DFT results

CaCdGe (space group P4/nmm, no. 129), keeping the CaMgGe lattice; r2SCAN; lowest zone-centre optic mode frequency (negative when imaginary) 81.89 cm⁻¹
cadmium germanium nitride (CdGeN2) (space group R-3m, no. 166); LDA; lowest zone-centre optic mode frequency (negative when imaginary) 71.73 cm⁻¹
Pb3SrNb2O9 (space group P-3m1); SG4; lowest zone-centre optic mode frequency (negative when imaginary) -139.1 cm⁻¹; orientationally averaged electronic relative permittivity εr,∞ 5.440; directionally averaged long-wavelength refractive index 2.332; refractive index difference ne − no -0.433
V5Pd (space group Cmmm, no. 65), -2.25% uniaxial strain parallel to [001]; SevenNet-l3i5 (machine-learned potential); lowest zone-centre optic mode frequency (negative when imaginary) -66.13 cm⁻¹
gadolinium disilicate (Gd2Si2O7) (space group C2/m, no. 12), biaxially strained by +1.5% in the (100) plane, cell otherwise fixed; HSE06; lowest zone-centre optic mode frequency (negative when imaginary) 80.76 cm⁻¹
niobium hemicarbide (Nb2C) (space group P-3m1, no. 164), under biaxial strain of +2.4% in the (10-10) plane; HSE06; lowest zone-centre optic mode frequency (negative when imaginary) 148.7 cm⁻¹
ordered In0.5Al0.5Ge (space group P4/mmm, no. 123), keeping the InAlSn2 lattice; LDA; lowest zone-centre optic mode frequency (negative when imaginary) -25.94 cm⁻¹
PbCr2I6 (space group C2/m, no. 12); r2SCAN+rVV10; lowest zone-centre optic mode frequency (negative when imaginary) -64.22 cm⁻¹